First-principles data

Task: estimate the AM05 result for the (11-20) surface of KCdBiCl6 (P312) (13.8 Å film).
Answer: ionization potential 6.9 eV

Task: estimate the PBEsol+D3 result for the (100) tetragonal Pb1 Se5 Sr4 surface (I4/m) (9.8 Å thin film).
Answer: ionization potential 4.1 eV

Q: What does r²SCAN+D4 give for the (010) monoclinic Cd4 Hg1 S3 Te2 surface (Cm) (4.3 Å thin film)?
A: The ionization potential is 5.8 eV.

Task: estimate the rVV10 result for an atomically thin sheet of monoclinic Cd1 I2 O2 Pb2 (C2/m) (layer number N = 1).
Answer: ionization potential 5.8 eV

Q: What does WC give for the (010) surface of AuSnSbTe3 (P21/m) (8.6 Å film)?
A: The ionization potential is 4.7 eV.

Q: What does r²SCAN+D3(BJ)-ATM give for a neutral Se-on-S antisite in a sheet of In3GaSe3S (32-atom cell) (remark: doubtful)?
A: The ionization potential is 6.3 eV.

Task: estimate the r²SCAN+D3(BJ) result for a sheet of HfZrV2S8 (C2/m) (2 layers).
Answer: ionization potential 6.3 eV

Q: What does DFT (LDA) give for an atomically thin sheet of monoclinic Rh1 S3 Sb1 (P21/m) (layer number N = 1)?
A: The ionization potential is 5.1 eV.

Q: What does HISS give for the (100) tetragonal Ir1 O4 Rb4 surface (I4/m) (4.1 Å thin film) (remark: not the ground state)?
A: The ionization potential is 2.8 eV.

Q: What does DFT (LDA) give for S substituting for Cl (site 3 of 3) in a sheet of VNICl3 (8.33% S) (remark: doubtful)?
A: The ionization potential is 6.4 eV.

Task: estimate the WC result for the (001) monoclinic ordered Ge0.4Si0.6 surface (C2/c) (H-terminated 12.4 Å slab).
Answer: ionization potential 4.6 eV

Q: What does hybrid DFT (HSE06) give for a (100) film of AgZnVO4 (about 8 Å thick)?
A: The ionization potential is 7.9 eV.

Q: What does hybrid DFT (HSE06) give for the (001) monoclinic La2 Se3 surface (P21/m) (8.4 Å thin film)?
A: The ionization potential is 4.4 eV.

Task: estimate the r²SCAN-L result for the (11-20) delafossite CuAlO2 surface (R-3m) (8.5 Å thin film).
Answer: ionization potential 4.7 eV

Q: What does DFT (r2SCAN) give for the (100) tetragonal Cl5 Cs2 Mo1 O1 surface (I4mm) (10.7 Å thin film)?
A: The ionization potential is 5.9 eV.

Task: estimate the HSEsol result for a film, in (101) orientation, of Br1 La1 O1 (with a thickness of about 14 Å).
Answer: ionization potential 5.0 eV

Task: estimate the DFT-PBEsol result for the (100) orthorhombic Ga2 S1 Te2 surface (Imm2) (10.3 Å thin film).
Answer: ionization potential 5.3 eV

Q: What does vdW-DF3-opt2 give for the (010) surface of AgCdInSe3 (Cm) (6.4 Å film)?
A: The ionization potential is 5.6 eV.

Q: What does vdW-DF-C09 give for the (11-20) surface of RbLuO2 (P63/mmc) (8.5 Å film)?
A: The ionization potential is 2.5 eV.

Task: estimate the DFT-PBEsol result for the (11-20) rhombohedral Au1 Br1 Ca2 O2 surface (R-3m) (7.5 Å thin film).
Answer: ionization potential 4.3 eV

Task: estimate the LDA+SOC result for an atomically thin sheet of hexagonal Te2 W1 (P-6m2) (layer number N = 1).
Answer: ionization potential 4.7 eV

Task: estimate the DFT (r2SCAN) result for the (001) monoclinic Bi1 O3 Sc1 surface (P21/c) (11.3 Å thin film).
Answer: ionization potential 5.7 eV

Q: What does hybrid DFT (HSE06) give for the (11-20) rhombohedral Gd1 Na1 Se2 surface (R-3m) (8.3 Å thin film)?
A: The ionization potential is 5.3 eV.

Task: estimate the hybrid DFT (HSE06) result for the (110) orthorhombic Ni1 O4 Te1 surface (Imma) (6.4 Å thin film) (remark: not the ground state).
Answer: ionization potential 6.9 eV